Calculated properties

We ran SCAN+rVV10 on a neutral In vacancy in a sheet of InSbSSe2 (35-atom cell) (remark: doubtful: the cells may differ in a second way, such as a distortion that only some of them made, so their differences needn't come from the stated change) and found that its calculated widest band gap in the vicinity of the Fermi level is 0.826 eV.
We ran HSE on the (110) surface of Pd2AuCu3 (space group P4/mmm) (4.3 Å film) (remark: doubtful: it includes the strain energy of another functional's geometry) and found that its specific surface energy is 1.3 J/m².
When InGa3AsSb3 (space group Cm) is calculated with PET-MAD-S 1.6 (machine-learned potential), the bulk modulus K is 45 GPa.
We ran r²SCAN+D3(BJ) on the (100) TiWO3 surface (space group C2/m) (10.4 Å thick layer) and found that its E_vac − E_F is 4.0 eV.
When the (001) surface of SrOsO3 (space group C2/m) (8.2 Å film) is calculated with HSE, the calculated lowest direct bandgap is 0.810 eV.
When neutral Ga_Ag in Ag6InGa8 (space group R-3) (30-atom supercell) is calculated with r²SCAN, the density of states within about 0.4 eV of the Fermi energy is 0.277 states/eV per atom.
When the (101) TiAu2 surface (space group I4/mmm) (6.3 Å thick layer) is calculated with r²SCAN, the magnetic moment per atom is 0.4 μB/atom.
When La8Ag2Al (space group C2/m) is calculated with GGA-PBEsol, the Debye temperature Θ_D from the average sound velocity is 135.8 K.
When Cl_O (site 2 of 4) in Sc3AlO6 (space group Cmc2_1) (1 out of 24) is calculated with SevenNet-l3i5 (machine-learned potential), the substitutional energy is 4.0 eV.
We ran HISS on a (101) film of Ag6Al (about 9 Å thick ({771} on the underlying cubic axes)) (remark: doubtful) and found that its density of states within about 0.2 eV of the Fermi energy is 0.252 states/eV per atom.
When V5MoFe4 (space group P4/mmm) is calculated with GGA-PBEsol, the elastic stiffness coefficient c13 is 162.0 GPa, the elastic stiffness coefficient c33 is 368.9 GPa, the elastic stiffness coefficient c44 is 69.11 GPa, the maximum spin magnetic moment on a single atom is 0.907 μ_B, the VRH Poisson's ratio is 0.351 and the polycrystalline longitudinal sound velocity is 6.512 km/s.
When the (100) facet of BaAl2S4 (barium thioaluminate) (space group I422) (7.7 Å thick layer) is calculated with DFT-LDA, the E_vac − E_VBM is 6.4 eV.
When Cd substituting for In in InAu2Sb (space group Pm) (1 in 8) is calculated with v2-sregTM, the density of states within about 0.4 eV of the Fermi energy is 0.403 states/eV per atom.
When a neutral O interstitial in V2W (space group I4/mmm) (27-atom cell) is calculated with HSE, the density of states within about 0.4 eV of the Fermi energy is 0.730 states/eV per atom.
When wurtz-kesterite Li2CoSnS4 is calculated with PBEsol+DMFT, the largest local d moment surviving at long times in the paramagnet is 2.781 μ_B and the instantaneous d-shell moment (maximum over sites) is 2.830 μ_B.
We ran r²SCAN on Pb_Sb (next to 2 Se and 4 Te) in Ge2Sb2SeTe4 (space group Cm) (1 out of 8) (remark: doubtful) and found that its substitutional energy is -0.7 eV.
When Lu3ScNi2Ga2 (space group I4mm) is calculated with GGA-PBEsol, the density of states within about 0.4 eV of the Fermi energy is 0.567 states/eV per atom and the energy of mixing ΔE_mix (reference states: Sc2NiGa and Lu2NiGa, both in space group P4/mmm) is 5.771 meV atom⁻¹.
We ran GGA-PBEsol on Hf_Sr in Sr2CaInN (space group P4/mmm) (1 out of 12) and found that its substitutional energy is -1.2 eV.
We ran HSE on SrAu2Cu (space group R-3m) and found that its calculated band gap is 0.0 eV.
We ran r²SCAN-L on WPO5 (space group C2/c) and found that its density of states within about 0.4 eV of the Fermi energy is 0.417 states/eV per atom.
When a thin film exposing the (0001) face of YbAl2Ge2 (approximately 14 Å thick, with Ga on the outermost Al sites) is calculated with rMS-RPBEl (remark: doubtful), the density of states within about 0.2 eV of the Fermi energy is 0.100 states/eV per atom.
We ran r²SCAN on a neutral Ni interstitial in Ba4NiO6 (space group R-3c) (44-atom cell, from the pure elements) and found that its E_f is 1.1 eV.
We ran optPBE-vdW on the (010) surface of Mg2PtPd3 (space group Cmmm) (6.1 Å film) and found that its E_vac − E_F is 4.6 eV.
We ran r²SCAN on Pb4SnS4Te (space group R3m) and found that its cell volume per atom is 28 Å^3/atom.